thermal ALD of Rh on Rh(111) using CpRh(C2H4)2 followed by O2, doses: 10 Pa for 2 s then 100 Pa for 10 s, with 5 s purges; a mean-field microkinetic model on RPBE//rev-vdW-DF2 (worse than guessing on published processes) (remark: this model missed its lab check; the model has no sink for the precursor's carbon, so any that stays limits growth; no growth of Rh, with solid RhO2 favoured; that may be false, as this functional puts deposition too far uphill); net Rh GPC at 100 °C 0.00 atoms/nm²; net Rh GPC at 200 °C 0.00 atoms/nm²; net Rh GPC at 300 °C 0.00 atoms/nm²